Simulation summary

Within DD-PBE0 on HSE06 geometries, a substitutional lithium impurity (Li<sub>C</sub>) in C (Fd-3m, No. 227) (charge -2, spin 1/2, about C3v symmetry, nucleus: C with 4 C at 1.53 to 1.55 Å, 2.4 Å from the atom with the most spin, mean of 3 alike) is found to have an isotropic ¹³C hyperfine coupling constant of 26.2 MHz, a dipolar part of the ¹³C hyperfine interaction, (A∥ − A<sub>iso</sub>)/2 of 3.98 MHz and a ∫(ρ↑ − ρ↓) dV over the atom's Voronoi cell of 0.030 electrons.